When ordered Rh5Sn0.5Ge2.5 (space group Pm, No. 6) is calculated with DFT (r2SCAN), the mean distance from the Sn site to its 6 nearest neighbours is 2.703 Å.

When HfZrSn2Se2Te6 (space group Pm, No. 6) is calculated with rev-vdW-DF2, the mean distance from the Sn site to its 6 nearest neighbours is 2.935 Å.

We ran r2SCAN+rVV10 on SnMo2S8 (space group C2/m, No. 12) and found that its mean distance from the Sn site to its 6 nearest neighbours is 2.640 Å.

We ran DFT (r2SCAN) on ordered SnS0.25Se0.75 (space group C2/m, No. 12) and found that its mean distance from the Sn site to its 6 nearest neighbours is 2.985 Å.